Q: What does TASK give for a missing aluminum atom near the interface of Al₀.₂₅Ga₀.₇₅N coherently grown on GaN(0001) (1.0-Å depth in Al₀.₂₅Ga₀.₇₅N relative to interface 2, where Al₀.₂₅Ga₀.₇₅N meets the (000-1) N-face of GaN, 4 bonds to N) (remark: one site in one model; the same calculation in HSE06 missed its lab check)?
A: The transition level above valence band of GaN (0/-1) is 0.89 eV, the transition level above valence band of GaN (-1/-2) is 1.26 eV and the transition level above valence band of GaN (-2/-3) is 1.69 eV.

Q: What does TASK give for interstitial O near the HfO₂/GaN(0001) interface (1.0 Å into the amorphous HfO2 from interface 1, the Ga face, (0001), of GaN against HfO2, bonded to 2 Ga + 1 N at charge +2, bonded to 1 Ga + 2 Hf at charge -2) (remark: one site in one model; the defect moves or rebonds away from this site; its depth differs with its charge; the same calculation in HSE06 missed its lab check)?
A: The transition level above valence band of GaN (+2/0) is 0.08 eV.

Q: What does DFT-HSE06 give for an O-vacancy–2H complex near the interface of an Al₂O₃ overlayer on GaN(0001) (0.8 Å into amorphous Al₂O₃ from interface 1 (Ga face, (0001), of GaN)) (remark: one site in one model; a metastable level; the passivant doesn't stay bonded at the defect; this method missed its lab check)?
A: The transition level above valence band of GaN (+3/+2) is 0.02 eV.

Q: What does HISS give for an N vacancy with added F near the interface of Si3N4 on the polar faces of GaN (5.1 Å into the amorphous Si3N4 from interface 1, the Ga face, (0001), of GaN against Si3N4) (remark: one site in one model; includes a wider rearrangement of the stack; the same calculation in HSE06 missed its lab check)?
A: The transition level above valence band of GaN (+2/0) is 3.49 eV.

Task: estimate the TASK result for an N vacancy near the interface of pseudomorphic Al0.5Ga0.5N on GaN(0001) (6.1 Å into the Al0.5Ga0.5N from interface 1, the Ga face, (0001), of GaN against Al0.5Ga0.5N, at a site bonded to 2 Al + 2 Ga) (remark: one site in one model; one charge is only metastable; the same calculation in HSE06 missed its lab check).
Answer: transition level above valence band of GaN (+3/+1) -0.01 eV, transition level above valence band of GaN (+2/+1) -0.10 eV and transition level above valence band of GaN (0/-1) 3.22 eV

Q: What does HISS give for Si_Ga near the SiO₂/GaN heterointerface on the polar faces (3.3 Å inside GaN from its Ga-polar (0001) interface with SiO₂ (interface 1), bonded to 4 N) (remark: one site in one model; one charge is only metastable; the same calculation in HSE06 missed its lab check)?
A: The transition level above valence band of GaN (0/-1) is 4.17 eV.

Task: estimate the DFT-HSE06 result for O vacancy close to the GaN(0001)/Al₂SiO₅ interface (1.1 Å into a-Al₂SiO₅, interface 2 = N-face (000-1) GaN in contact with Al₂SiO₅, site bonded to 2 Al + 1 Si) (remark: one site in one model; a metastable level; this method missed its lab check).
Answer: transition level above valence band of GaN (+1/0) 1.83 eV, transition level below conduction band of GaN (+1/0) 1.39 eV, transition level above valence band of amorphous Al2SiO5 (+1/0) 2.76 eV and transition level below conduction band of amorphous Al2SiO5 (+1/0) 2.96 eV